| crystal | space group | theory | result | experimental value |
|---|---|---|---|---|
| Co2SmBaO5 | Pmmm | r2SCAN meta-GGA | density ρ 6.96 g/cm³; formation energy with respect to competing phases 26 meV per atom | - |
| Cs4SbP3 | Pmmm | r2SCAN+rVV10 | density ρ 3.59 g/cm³; formation energy with respect to competing phases 120 meV per atom; crystal binding energy relative to isolated atoms 2.57 eV per atom | - |
| SnTa5As4 | I41 | r2SCAN+rVV10 | density ρ 12.24 g/cm³; formation energy with respect to competing phases 147 meV per atom; crystal binding energy relative to isolated atoms 6.14 eV per atom; DOS at the Fermi level 0.34 per eV per atom | - |
| barium fluoroberyllate | I41/a | r2SCAN meta-GGA | density ρ 4.40 g/cm³; crystal binding energy relative to isolated atoms 5.46 eV per atom | - |
| skutterudite nickel triphosphide | - | r2SCAN meta-GGA | density ρ 4.25 g/cm³; formation energy with respect to competing phases -6 meV per atom; crystal binding energy relative to isolated atoms 4.04 eV per atom; DOS at the Fermi level 0.48 per eV per atom | density 4.16 g/cm³ (pycnometry) |
| K3AsI | P63/mmc | r2SCAN+rVV10 | density ρ 2.61 g/cm³; formation energy with respect to competing phases 225 meV per atom; crystal binding energy relative to isolated atoms 2.22 eV per atom; DOS at the Fermi level 0.31 per eV per atom | - |
| Zr3Sc2S7 | C2/m | DFT (PBEsol) | density ρ 4.16 g/cm³; DOS at the Fermi level 0.26 per eV per atom | - |
| strontium hydride bromide | P4/nmm | rev-vdW-DF2 | density ρ 4.37 g/cm³; formation energy with respect to competing phases -52 meV per atom | density 4.22 g/cm³ (PbClF type, 298 K) |
| MgAc2Te7 | Cmmm | r2SCAN+rVV10 | density ρ 6.90 g/cm³; formation energy with respect to competing phases 49 meV per atom; crystal binding energy relative to isolated atoms 3.88 eV per atom; DOS at the Fermi level 0.17 per eV per atom | - |
| Ru2LaGe2 | I4/mmm | r2SCAN meta-GGA | density ρ 8.54 g/cm³; formation energy with respect to competing phases -127 meV per atom; DOS at the Fermi level 0.38 per eV per atom | - |
| GeWO4 | C2/c | r2SCAN+D4 | density ρ 6.45 g/cm³; formation energy with respect to competing phases 199 meV per atom | - |
| Nb3C2S | R3m | r2SCAN meta-GGA | density ρ 7.30 g/cm³; formation energy with respect to competing phases 48 meV per atom; crystal binding energy relative to isolated atoms 7.07 eV per atom; DOS at the Fermi level 0.29 per eV per atom | - |
| La3GaO | Pm-3m | r2SCAN meta-GGA | density ρ 6.65 g/cm³; formation energy with respect to competing phases 7 meV per atom; crystal binding energy relative to isolated atoms 5.01 eV per atom; DOS at the Fermi level 0.53 per eV per atom | - |
| ZrHg3Se2Br6 | C2/c | r2SCAN+rVV10 | density ρ 6.15 g/cm³; formation energy with respect to competing phases -7 meV per atom; crystal binding energy relative to isolated atoms 2.80 eV per atom | ZrHg3Se2Br6 (phase not stated): density 6.16 g/cm³ (calculated from lattice parameters, X-ray density) |
| V2Ta2PbO11 | Cm | r2SCAN meta-GGA | density ρ 5.87 g/cm³; formation energy with respect to competing phases 3 meV per atom; crystal binding energy relative to isolated atoms 6.38 eV per atom | - |
| cesium chromium tribromide | C2/c | r2SCAN+rVV10 | density ρ 4.51 g/cm³; formation energy with respect to competing phases -12 meV per atom; crystal binding energy relative to isolated atoms 3.27 eV per atom | - |
| GaNaCs2P2 | Ibam | vdW-DF3-opt2 | density ρ 4.08 g/cm³ | GaNaCs2P2 (phase not stated): density 4.01 g/cm³ (orthorhombic, X-ray density) |
| titanium oxydifluoride | P4mm | rev-vdW-DF2 | density ρ 2.92 g/cm³ | TiOF2 (cubic, Pm-3m): density 3.09 g/cm³ (X-ray diffraction) |
| Nb2O7Te | P212121 | r2SCAN+D4 | density ρ 5.25 g/cm³; formation energy with respect to competing phases 52 meV per atom | - |
| ThKCs4P3 | C2/m | r2SCAN+rVV10 | density ρ 4.03 g/cm³; formation energy with respect to competing phases 12 meV per atom; crystal binding energy relative to isolated atoms 3.02 eV per atom | - |
| Pb4AsSe3 | R-3m | r2SCAN meta-GGA | density ρ 8.27 g/cm³; formation energy with respect to competing phases 66 meV per atom; crystal binding energy relative to isolated atoms 3.18 eV per atom; DOS at the Fermi level 0.45 per eV per atom | - |
| CsNa2Ag3P2 | R-3m | optB86b-vdW | density ρ 4.82 g/cm³; formation energy with respect to competing phases 19 meV per atom | - |
| tantalum monoxide | Fm-3m | r2SCAN meta-GGA | density ρ 14.70 g/cm³; crystal binding energy relative to isolated atoms 6.36 eV per atom; DOS at the Fermi level 0.613 per eV per atom | - |
| BiSiBr5 | P21/m | r2SCAN+D4 | density ρ 4.08 g/cm³; formation energy with respect to competing phases 63 meV per atom | - |